First-principles data

Measurements on MgTe (β, wurtzite, P63mc) at ambient pressure find a static permittivity of 6.1. We ran r²SCAN on MgTe (space group P4_2/mnm, #136) (at 0.5 GPa) and found that its static εr is 7. When ordered In0.25Al0.75P0.5As0.5 (space group R3m, #160) (+1% biaxial strain in the (0001) plane) is calculated with r²SCAN, the static εr is 11. We ran r²SCAN on orthorhombic ZnGeN2 (space group Pna21) (-2% uniaxial strain along [100]) and found that its static εr is 10. When unstrained CsNO3 (phase not stated) is measured, the static permittivity is 9.4 (in the basal plane, 298 K, at 500 kHz). We ran r2SCAN+D3(BJ) on CsNO3 (space group Pmmn, #59) (+2% biaxial strain in the (100) plane) and found that its static εr is 6. We ran GGA-PBEsol on LaSF (space group R-3m, #166) and found that its static εr is 15. We ran r²SCAN on KB2BiO6 (space group R-3) and found that its static εr is 8. We ran GGA-PBEsol on KMgBiCl6 (space group P312, #149) and found that its static εr is 8. When Ba2Cu2Cd2S5 (space group C2/m, #12) is calculated with GGA-PBEsol (remark: doubtful), the static εr is 16. We ran GGA-PBEsol on AgBiSTe (space group R3m, #160) (remark: doubtful) and found that its static εr is 76. We ran GGA-PBEsol on ordered Cs1.5K0.5Te (space group P-4m2, #115) and found that its static εr is 7. We ran GGA-PBEsol on SrCa2As2 (space group P-3m1, #164) and found that its static εr is 15. When PdPbF6 (space group R-3) is calculated with GGA-PBEsol, the static εr is 10. We ran r²SCAN on B5P2AsBi2 (space group C2, #5) (at 5 GPa) and found that its static εr is 12. We ran GGA-PBEsol on RbYLuF7 (space group Amm2) and found that its static εr is 9. When ordered Mg0.5Cd0.25Zn0.25Se (space group Cm, #8) (+0.8% biaxial strain in the (001) plane) is calculated with r²SCAN, the static εr is 8. In the lab, ZnO (P63mc) shows a static permittivity of 9 (300 K, bulk). We ran GGA-PBEsol on ZnO (space group I4/m, #87) (remark: doubtful) and found that its static εr is 8.